Computed values

With r²SCAN+rVV10, we obtain for a shorted capacitor of polar (Pca21) Hf0.5Zr0.5O2 (001) between Si-ended CoSi2(001) electrodes (8 cation planes thick, ordered alloy, fluorite-type CoSi2 strained to fit the film, abrupt single-domain model, polarization counted from cubic fluorite, with 1/2 O added for each outermost cation at its top interface) (remark: not checked against measurements; the electrode is strained by up to 5.1%; such voltages were far off in lab checks, mostly with the wrong sign) a built-in potential difference at zero D field (electron SBH, top minus bottom) of 0.27 V.
Calculations on GaSb (F-43m) with Si on 1.56% of the Sb sites (2.7×10²⁰ cm⁻³) (periodic array of neutral dopants, at the undoped r2SCAN+rVV10 lattice, no spin-orbit coupling) with TASK on r²SCAN geometries (remark: not checked against measurements) yield a number of valence-band holes per acceptor of 1.
Calculations on the reaction O-H* + (O)2Zr(NMe2)2* → (O)3Zr(NMe2)* + HNMe2 (later ligand exchange; following O-H* + Zr(NMe2)4 → O-Zr(NMe2)3* + HNMe2 and then O-H* + O-Zr(NMe2)3* → (O)2Zr(NMe2)2* + HNMe2; the grafted Zr is bonded to two O and one OH of the surface) on hydroxylated Al2O3(0001) of the α phase, with 15.3 bridging OH groups per nm² (computational cell spanning 1.37 nm^2) with HSE06-D3(BJ)//r²SCAN+rVV10 yield an E_LUMO of the reacted slab vs. vacuum (any gas-phase product removed) of -0.86 eV.
Calculations on one impact of a neutral 15 eV Ar atom on clean W(110) dosed with 14.2 F atoms per nm² (incident along the normal, aimed at a point 0.1 Å from the middle of the widest gap between the top atoms, on a line that passes 1.92 Å from F 1.6 Å above the top and 1.74 Å from F 1.2 Å above the top, slab at 0 K, depths below the host's highest atom, negative above it) with r²SCAN molecular dynamics (remark: one trajectory, not a mean) yield a change in potential energy ΔU at t = 55.1 fs of 6.76 eV, a change in potential energy ΔU at t = 69.2 fs of 5.58 eV, a change in potential energy ΔU at t = 82.9 fs of 6.08 eV, a change in potential energy ΔU at t = 96.1 fs of 5.90 eV, a change in potential energy ΔU at t = 109.1 fs of 5.65 eV and a change in potential energy ΔU at t = 150.1 fs of 5.55 eV.
Calculations on S on the C site neighboring Be on the Si site in 4H-SiC (4H polytype, charge 0, on the C site with 4 Si at 1.89 Å and the Si site with 4 C at 1.89 to 1.90 Å, atom: Si with 3 C at 1.84 Å and 1 S at 2.17 Å, 2.2 Å from the defect) with DFT-r2SCAN yield a ground-state partial charge on silicon from Bader analysis of 2.73 e and a change in Si Bader charge relative to the perfect crystal of -0.01 e.
Calculations on IrF adsorbed on Al/Ir-terminated IrAl(110) precovered with 15.6 Al per nm² (1.02 nm² cell) with rev-vdW-DF2 (remark: this method missed its lab check on clean surfaces) yield a formation energy relative to Ir(s), HF(g) and H2(g) of -0.80 eV and an E_ads − E_ads(clean surface), positive if weaker of -1.68 eV.
Calculations on Pd_Ta in a-TaC (unweighted average over sites) with RPBE on r²SCAN geometries (remark: not checked against measurements; a learned potential made the glass) yield an E_f of the substitutional defect relative to bulk Pd and bulk Ta of 1.96 eV.
Calculations on Sn on the In site neighboring N on the O site in monoclinic InGaZnO4 (P2/m, no. 10) (in the cation-ordered cell, at the In site with 6 O nearest neighbours (average bond 2.19 Å) and the O site with 3 In and 1 Zn nearest neighbours (average bond 2.12 Å), spin moment 2 μB for charge +2 and 1 μB for charge +1, with the charge-+1 state metastable) with DFT-r2SCAN (remark: one charge is never the lowest (negative U); the pair isn't bound at some charges; one charge would lose its carrier to a band; this method missed its lab check) yield an ε(2+/+) − Ev of -0.36 eV and an Ec − ε(2+/+) of 2.15 eV.
Calculations on the band of the O-C stretch of CH3 bonded to O (one mode per cell) at the reacting site before the step OMe* → O* + CH3* (earlier: OMe is adsorbed alone) on Mo(110) (clean) (slab model with a cell area of 1.1 nm²) with DFT-PBEsol yield a mean bond distance of the stretching bonds of 1.436 angstrom.
Calculations on the aqueous cleavage of the Zr-O bond of Zr(OH)3-OZr(OH)3 (a cluster model of ZrO2) by F⁻ (no further explicit waters, etchant at 1 mol/L, an alternative to the lowest path found, a path on which the metal first binds the new group) with ωB97M-V/SMD//B3LYP-D4 (remark: this method missed its lab check; the metal has fewer neighbors than in many solids, so may react far more easily than its film; the metal may hold too few waters; with so few waters the barrier may be far off; ωB97M-V's barriers on metals are below measured ones; forms with a further bridge, which can be much lower, were left out) yield an effective activation Gibbs energy at 25 °C (maximum rise above the lowest preceding minimum, reactants included) of 98.8 kJ/mol.
Calculations on Pt_Ta in a-TaB2 (unweighted average over sites) with DFT-r2SCAN (remark: not checked against measurements; a learned potential made the glass; some hops differ from the host atom's; only 2 sites gave a value; sites were chosen for an easy hop of the host's atom) yield a binding energy to a neighboring Ta vacancy (positive = attractive) of 0.19 eV and an activation energy of the vacancy hop relative to that of Ta itself (difference in barriers minus vacancy binding) of -1.80 eV.
Calculations on the splitting of adsorbed H2 into 2 adsorbed hydrogen atoms on the rhodium (211) surface carrying 2.8 CH2CHCH2 species per square nanometer (periodic surface cell of 1.07 square nanometres) with harmonic transition-state theory on optB88-vdW//rev-vdW-DF2 (remark: the same calculation in rev-vdW-DF2 missed its lab check on clean surfaces' barriers; an adsorbed state may be short-lived; it may split as it lands; the barrier may be too high, as the path starts above the reactants' lowest state) yield a log10 k_fwd (s⁻¹) at 200 °C of 10.0, a log10 k_fwd (s⁻¹) at 300 °C of 10.6 and a log10 k_fwd (s⁻¹) at 400 °C of 11.1.
Calculations on the gas-phase dissociative electron attachment e⁻ + Ti(MeCp)H3 → TiH3 + MeCp⁻ with r²SCAN-D4//ωB97X-D3(BJ) (remark: not checked against measurements) yield a 0 K thermochemical limit for the reaction of 2.45 eV.
Calculations on a surface O atom (bonded to 2 Si, and to S of the adsorbate; 2.7 Å below the adsorbate-free surface's top heavy atom) beside adsorbed atomic S on SiO2(101) (α-cristobalite, OSiMe3: 2.4 nm⁻², OH: 2.4 nm⁻²) (coverage = 0.61/nm2) with r²SCAN ΔSCF on r²SCAN+rVV10 geometries (remark: its lab check passed, but had no case like this; one of several forms of this termination; at best metastable, as a reacted form is lower) yield an O 1s core ionization energy (relative to the vacuum level of the surface with no adsorbate, calibrated using one experimental peak) of 538.85 eV, an oxygen 1s core-electron binding energy shift (ΔCEBE) from the same level in the substrate of 1.58 eV, an O 1s initial-state shift vs. the substrate line of 2.33 eV and a core-hole screening contribution to the O 1s BE shift relative to the substrate signal of -0.75 eV.
With DFT-HSE06, we obtain for Ta on the Hf site neighboring Si on the Hf site in ferroelectric orthorhombic HfO2 (ground-state configuration in each charge state) (remark: the supercell may bias an open shell's anisotropy; not checked against measurements) a change in defect formation energy at -1.5% volumetric strain under hydrostatic deformation, charge state -2, Fermi level at the VBM of 124 meV, a change in defect formation energy at +1.5% volumetric strain under hydrostatic deformation, charge state -2, Fermi level at the VBM of -128 meV, a strain-induced shift in formation energy under -2% in-plane biaxial strain on (001), q = -2, EF = E_VBM of 223 meV, a strain-induced shift in formation energy under +2% in-plane biaxial strain on (001), q = -2, EF = E_VBM of -378 meV, a formation energy change ΔE_form at the VBM for defect charge -2 (uniaxial stress ∥ [100], -1% strain) of -1 meV and a formation energy change ΔE_form at the VBM for defect charge -2 (uniaxial stress ∥ [100], +1% strain) of -30 meV.
Calculations on the aqueous half-reaction [MoOF(OH)3(H2O)]⁻ + H⁺ + e⁻ → [MoF(OH)4(H2O)]⁻ with ωB97M-V/SMD//B3LYP-D4 with 12 explicit outer waters (remark: the method's mean absolute error on like measurements is 0.19 V) yield a standard potential E° vs. SHE of -0.30 V.